Calculated properties

Formula; Space group; Case; Functional; Result
RuIn3; P42/mnm; -1.5% uniaxial strain along [001]; r2SCAN; mean atomic volume 22.4 A^3/atom
Ga3InSb4; I-42m; Fmm2 ordered phase; PET-OMat-S (machine-learned potential); energy relative to the ordered P-4m2 structure -1.219 meV per atom
B7GaN4P4; Pmm2; at a pressure of 1 GPa; PBE+D3(BJ); calculated energy band gap 0.00 eV
Na2ScBiSb; P4/nmm; -; PET-OMat-S (machine-learned potential); lowest ω_opt(Γ) (< 0 if imaginary) -116.8 1/cm